hexagonal Ni<sub>3</sub>GeSi(11-20) surface [P-6m2], thickness t = 7.6 Å by mBEEF (remark: doubtful: it includes the strain energy of another functional's geometry) → surface energy 1.66 J/m²
Y3CoTe [P21/m], (110) surface, 3.5 Å film by HSE06 → density of states within about 0.2 eV of the Fermi level 0.665 states/eV per atom
tetragonal ordered LaP<sub>0.5</sub>As<sub>0.5</sub> [P4/mmm], neutral P self-interstitial, 32 atoms per supercell by r²SCAN → density of states within about 0.4 eV of the Fermi level 0.168 states/eV per atom
rhombohedral Y<sub>2</sub>Ir<sub>3</sub>Ga [R-3m], neutral Ir antisite on the Y site, 48 atoms per supercell by HSE06 → density of states within about 0.4 eV of the Fermi level 0.482 states/eV per atom
orthorhombic La<sub>8</sub>Ga<sub>6</sub>AlTl [Fmm2] by r²SCAN → mean distance from Tl to its 2 nearest neighbours 2.828 Å
monoclinic GeSiN<sub>2</sub>O(010) surface [Cc], thickness t = 5.6 Å by r²SCAN → electron affinity 4.07 eV
Ba2Ag3InAl4 [P-4m2] by r²SCAN → density of states within about 0.4 eV of the Fermi level 0.525 states/eV per atom
trigonal In<sub>6</sub>N<sub>5</sub>As [P3m1], neutral N vacancy (site 3 of 5), 36-atom supercell, referenced to the pure elements by TM (remark: doubtful: it includes the strain energy of another functional's geometry) → formation energy 1.55 eV
monoclinic HfSbTe [C2/m], neutral Sb vacancy, 30 atoms per supercell by HSE06 → density of states within about 0.4 eV of the Fermi level 0.233 states/eV per atom
tetragonal K<sub>3</sub>NiO<sub>2</sub>(100) surface [P4<sub>2</sub>/mnm], thickness t = 12.0 Å by r²SCAN → net magnetic moment 0.17 μB per atom
V2Au3 [P4/nmm], (110) surface, 9.3 Å film by GGA-PBEsol (remark: not the ground state) → mean distance to the nearest neighbour 2.602 Å, distance between the film's outermost nuclei 7.256 Å, shortest distance between two atoms 2.329 Å
SiSSe [C2/m], As substituting for S, 6.25% As by HSE06+D3 → computed widest gap near the Fermi level 1.723 eV, computed gap between filled and empty levels 1.723 eV, net spin moment of the cell 1 μB, largest spin moment on one atom 0.379 μB
rhombohedral SrPtO<sub>3</sub> [R-3] by SevenNet-l3i5 (machine-learned potential) → volume 14.5 Å³ per atom
Sc4Bi2O [I4/mmm], (100) surface, 8.6 Å film by HISS → computed band gap 0.00 eV
hexagonal LiBa<sub>2</sub>CuP<sub>2</sub>(11-20) surface [P-6m2], thickness t = 10.7 Å by LDA → ionization potential 3.28 eV
tetragonal Mg<sub>8</sub>Ag<sub>6</sub>AlGa [I4/mmm] by SevenNet-l3i5 (machine-learned potential) → bulk modulus 57 GPa
monoclinic CuMnBiSe<sub>3</sub> [P2<sub>1</sub>/m] by HSE06 (remark: not the ground state) → shortest distance between two atoms 2.442 Å
trigonal Cd<sub>6</sub>S<sub>2</sub>Se<sub>3</sub>Te [P31m], neutral Cd vacancy (next to 2 S, 1 Se and 1 Te), 36 atoms per supercell by SCAN+rVV10 (remark: doubtful: the moment doesn't fit the electron count, so bands are partly filled on this k-mesh) → net spin moment of the cell 1.25 μB, largest spin moment on one atom 0.337 μB
hexagonal Mo<sub>4</sub>Cr<sub>3</sub> [P6/mmm], neutral Cr vacancy, supercell size: 28 atoms, chemical potential limit: Cr-rich by HSE06 (remark: doubtful: it includes the strain energy of another functional's geometry) → formation energy 1.69 eV
ScSbSe, film, in (110) orientation,, thickness: approx. 11 Å, indexing: ordered cell, substitution: Al for outermost Sc by r²SCAN → work function 3.83 eV
tetragonal Pd<sub>4</sub>Au<sub>4</sub>Ag [I4/mmm] by rev-vdW-DF2 (remark: doubtful: it includes the strain energy of another functional's geometry) → formation energy -0.08 eV per atom
trigonal MoSSe [P3m1], I on the Se site (site 3 of 3), 1 in every 12 substituted by PET-OMat-S+D3(BJ) (machine-learned potential) → substitution energy 1.06 eV
InAlGa6Sb8 [#6], two solute atoms near each other by HSE06 → shortest distance between the two Al atoms 4.325 Å
monoclinic Ti<sub>5</sub>MnIr<sub>6</sub> [P2/m] by PBEsol+DMFT (remark: not the ground state) → largest lasting moment of a d shell in the paramagnet 3.423 μB, largest instantaneous moment of a d shell 3.616 μB
cubic YPd<sub>3</sub>S<sub>4</sub> [Pm-3n], Br on the S site, 1 in every 16 substituted by r²SCAN → substitution energy 0.87 eV
orthorhombic Ba<sub>2</sub>In(010) surface [Pnma], thickness t = 5.8 Å by r²SCAN → mean distance to the nearest neighbour 3.394 Å, distance between the film's outermost nuclei 4.198 Å, shortest distance between two atoms 3.186 Å
tetragonal Sr<sub>2</sub>MgIn<sub>2</sub>(100) surface [P4/mbm], thickness t = 15.8 Å by r²SCAN+D3(BJ) → surface energy 0.76 J/m²
tetragonal FeIr<sub>3</sub> [P4/mmm], Be on the Fe site, 1 in every 8 substituted by r²SCAN (remark: doubtful) → substitution energy 0.35 eV
trigonal Sn<sub>2</sub>TeS<sub>6</sub> [P-31m], 2D sheet, 2-layer by r²SCAN+D3(BJ) → electron affinity 4.98 eV
orthorhombic V<sub>3</sub>Mo(001) surface [Cmcm], thickness t = 8.6 Å by r²SCAN → density of states within about 0.2 eV of the Fermi level 1.142 states/eV per atom
tetragonal La<sub>2</sub>Pd<sub>4</sub>InSi<sub>3</sub> [P-4m2], Au on the Pd site (site 3 of 3), 1 in every 16 substituted by r²SCAN+SOC (remark: doubtful: it includes the strain energy of another functional's geometry) → substitution energy 0.34 eV
rhombohedral Sn<sub>3</sub>Se<sub>4</sub> [R-3m] by GGA-PBEsol → density of states within about 0.2 eV of the Fermi level 0.466 states/eV per atom